Computed values

Within r2SCAN on HSE06 geometries, Li at the Ga position neighboring In at the Ga position (LiGa–InGa) in β-Ga2O3 (charge -1, spin 1/2, on the Ga site with 4 O at a mean 1.84 Å and the Ga site with 6 O at a mean 2.00 Å, about C1 symmetry, nucleus: In with 6 O at 2.06 to 2.21 Å, part of the defect, 2.17 Å from the atom with the most spin) is found to have a NQCC of ¹¹⁵In of 151 MHz and a net spin within the atom's Voronoi cell of -0.005 electrons.

Within PBEsol on HSE06 geometries, Se on O's site in bixbyite In2O3 (Ia-3) (charge +1, spin 1/2, about C1 symmetry, nucleus: In with 6 O at 2.16 to 2.22 Å, 3.44 Å from the atom with the most spin) (remark: this charge is never the stable one) is found to have a NQCC of ¹¹⁵In of 165 MHz and a net spin within the atom's Voronoi cell of -0.003 electrons.

Within r2SCAN on HSE06 geometries, S at the O position neighboring In at the Hf position (SO–InHf) in monoclinic HfO2 (charge 0, spin 1/2, on the O site with 3 Hf at a mean 2.08 Å, about C1 symmetry, nucleus: In with 5 O at 2.07 to 2.38 Å and 1 S at 2.36 Å, part of the defect, 2.36 Å from the atom with the most spin) (remark: this charge is never the stable one) is found to have a NQCC of ¹¹⁵In of -250 MHz and a net spin within the atom's Voronoi cell of 0.010 electrons.

Within HSE06, In at the Ga position neighboring Be at the Ga position (InGa–BeGa) in gallium nitride GaN (charge 0, spin 1/2, about C1 symmetry, nucleus: In with 4 N at 2.10 to 2.12 Å, part of the defect, 3.82 Å from the atom with the most spin) (remark: the sign means little, as η is near 1) is found to have a NQCC of ¹¹⁵In of -63.2 MHz and a η_EFG of 0.92.

Mg on Zn's site next to W on In's site in InGaZnO4 (P2/m) (Ga and Zn ordered in rows, charge +1, spin 1, on the In site with 6 O at a mean 2.19 Å, about C1 symmetry, nucleus: In with 6 O at 2.14 to 2.24 Å, 3.34 Å from the atom with the most spin, mean of 2 alike) was studied in r2SCAN on HSE06 geometries (remark: sensitive to the k-mesh), where its NQCC of ¹¹⁵In equals 147 MHz and its net spin within the atom's Voronoi cell equals 0.021 electrons.